Calculated properties

NbWRu2Rh2 in Imm2, orthorhombic | DFT-HSE06 | atomic volume 15 Å^3/atom
Mg3ZnPb2S4Se2 in P1, triclinic, +0.75% biaxial strain in the (001) plane | DFT-PBEsol | directional harmonic mean hole mass ⟨1/mh*⟩⁻¹ 1.121 m_e | strain energy Es 0.369 meV per atom | average in-plane stress (tensile positive) 0.337 GPa
LiPbTeF in P4/nmm, tetragonal | DFT-PBEsol (remark: without LO-TO splitting) | top zone-centre optical mode 374 cm⁻¹
Hf2Si3C5 in I-4m2, tetragonal | DFT-PBEsol | electronic density of states near the Fermi level (within about 0.2 eV) 0.091 states/eV per atom